DFT results

formula  case  method  remark  ¹¹⁵In isotropic hyperfine coupling constant [MHz]  principal ¹¹⁵In hyperfine coupling constant of least magnitude [MHz]  ¹¹⁵In hyperfine coupling tensor principal component (intermediate in magnitude) [MHz]  largest-magnitude eigenvalue of the In-115 hyperfine matrix [MHz]
amorphous InGaZnO4 generated with a cooling rate of 3 K/ps  In atom (neighbours O at 2.11, 2.16, 2.17 and 2.25 Å; nearest metal Zn at 2.90 Å; 4.98 Å from the defect) with the most spin in its sphere at an O vacancy holding one H (charge 0; as H on metal; the missing O was bonded to 1 In, 1 Ga and 1 Zn; nearest metals Zn at 1.7 Å, In at 2.0 Å, Ga at 2.4 Å, Ga at 3.4 Å and Ga at 3.6 Å)  HSE06 on r²SCAN geometries  not checked against measurements; a learned potential made the glass; this method's Ga and In couplings were 30 to 70% too small in two measured radicals; the isotropic part lacks core polarization; this form is never the stable one in HSE06  2475  2403  2408  2616